Simulation summary

LDA (VWN)+SOC predicts that Nb4O5 (space group P42/nmc) has a density of states within about 0.4 eV of the Fermi energy of 0.326 states/eV per atom.

rev-vdW-DF2 predicts that a neutral Au vacancy in Hf5Fe2Au (space group I4/mcm) (32-atom cell) has a density of states within about 0.4 eV of the Fermi energy of 0.899 states/eV per atom.

vdW-DF3-opt1 predicts that CaHfCu4Al2 (space group P-6m2) has a density of states within about 0.4 eV of the Fermi energy of 0.448 states/eV per atom.

MS1 predicts that Nb3CrAl2C2 (space group P3m1) has a density of states within about 0.4 eV of the Fermi energy of 0.419 states/eV per atom.

HSE06 hybrid DFT gives the As_Al defect (next to 9 Al and 3 Mo) in MoAl5 (space group R-3c) (substituted fraction x = 1/40) a density of states within about 0.4 eV of the Fermi energy of 0.229 states/eV per atom.

BEEF-vdW predicts that the F_N defect (next to 4 Hf and 2 Zr) in HfZr3TiN5 (space group I4mm) (substituted fraction x = 1/25) has a density of states within about 0.4 eV of the Fermi energy of 0.396 states/eV per atom.

DFT (PBEsol) gives Na substituting for La in LaCuO3 (space group R-3c) (1 in 8) a density of states within about 0.4 eV of the Fermi energy of 0.283 states/eV per atom.

DFT (PBEsol) predicts that the Cd_Mn defect (site 1 of 2) in Ti3Mn2 (space group P4/mmm) (substituted fraction x = 1/16) has a density of states within about 0.4 eV of the Fermi energy of 1.184 states/eV per atom, a spin polarisation near the Fermi level of -14.46 %, a total magnetization of the cell of 3.591 Bohr magnetons and a max. atomic spin moment ms of 0.666 Bohr magnetons.